Calculated properties

orthorhombic GdLiO$_{2}$ (001) surface [Pnma, no. 62], 7.9 Å thick
functional: HSEsol
ionization energy: 5.24 eV

monoclinic AlGaS$_{2}$Se (010) surface [Cm, no. 8], 5.6 Å thick
functional: r²SCAN
remark: doubtful: the cells may differ in a second way, such as a distortion that only some of them made, so their differences needn't come from the stated change
ionization energy: 6.55 eV

LiCN$_{4}$H$_{2}$O, silicon replacing carbon (Si$_\text{C}$) in a sheet, 1 out of 4
functional: HSE
remark: doubtful
ionization energy: 5.82 eV

tetragonal Ge$_{3}$Si$_{2}$C (100) surface [I$\bar{4}$m2, no. 119], H-terminated 5.5 Å slab
functional: r²SCAN
ionization energy: 4.25 eV

rhombohedral ZnCd$_{4}$S$_{4}$Se (11$\bar{2}$0) surface [R3m, no. 160], 6.1 Å thick
functional: r²SCAN+D4
ionization energy: 6.05 eV

orthorhombic NiMgO$_{3}$ (100) surface [Pnma, no. 62], 10.2 Å thick
functional: r²SCAN-L
ionization energy: 6.27 eV

Mg2GeSi2O8 [C2/m], (001) surface, 22.9 Å film
functional: GGA-PBEsol
ionization energy: 6.67 eV

tetragonal Bi$_{2}$Mg$_{2}$Ba (101) surface [I4/mmm, no. 139], 13.2 Å thick
functional: mBEEF
ionization energy: 4.51 eV